Calculated properties

a mean-field microkinetic model on rev-vdW-DF2 (worse than guessing on published processes) predicts that thermal ALD of Ni on Ni(111) from NiCl2, then O2, then H2 (doses: 10 Pa for 2 s then 100 Pa for 10 s then 100 Pa for 10 s, with 5 s purges) (remark: this model missed its lab check; growth may be false or begin too cold, as the functionals may put it too far downhill; may miss an oxide, with no Hubbard U; by-products leave only because the model's crowding weakens their binding; self-limited growth) has a net Ni growth per cycle (300 °C) of 4.2 atoms/nm².